Simulation summary

formula, symmetry, system, theory, remark, result
ZrSeHI, R3m, "two-dimensional structure, 3 layers", r²SCAN+D3(BJ), -, cleavage energy Ecl 0.61 J/m2
ZrCoCu2(100) surface, I4/mmm, 3.6 Å film, EAM (force field), -, surface energy 2.25 J/m2
SrS2, C2/c, "neutral Sr vacancy, 24-atom cell, Sr-rich", DFT (PBEsol), doubtful, ΔEf 6.33 eV
ordered Ga0.25Al0.75As0.5Sb0.5, P-4m2, -, hybrid DFT (HSE06), -, computed largest Eg near the Fermi energy 1.543 eV; computed gap between the highest occupied and lowest unoccupied levels 1.543 eV